formula & case & functional & remark & lg(r/s⁻¹) per vacant site for reaction from the gas phase at 100 °C and 1 Torr & lg(r/s⁻¹) per vacant site for reaction from the gas phase at 200 °C and 1 Torr & lg(r/s⁻¹) per vacant site for reaction from the gas phase at 300 °C and 1 Torr & lg(r/s⁻¹) per vacant site for reaction from the gas phase at 400 °C and 1 Torr & log10 of the first-order rate constant in s⁻¹ for barrier crossing from the adsorbed state at 100 °C & log10 of the first-order rate constant in s⁻¹ for barrier crossing from the adsorbed state at 200 °C \\
\hline
OH-terminated α-cristobalite SiO$_{2}$(101) with 4.9 OH nm⁻² as single silanols & reaction O-AsCl2* + H2O → O-AsCl(OH)* + HCl (co-reactant's ligand exchange; following O-H* + AsCl3 → O-AsCl2* + HCl; the grafted As is bonded to one O of the surface), lateral cell size 1.63 nm² & transition-state theory on rev-vdW-DF2//r2SCAN+rVV10 & r2SCAN+rVV10 missed its lab check on barriers; a higher saddle may lie on the way; the products lie above the transition state & -1.5 & -0.9 & -0.4 & -0.1 & 0.0 & 2.6 \\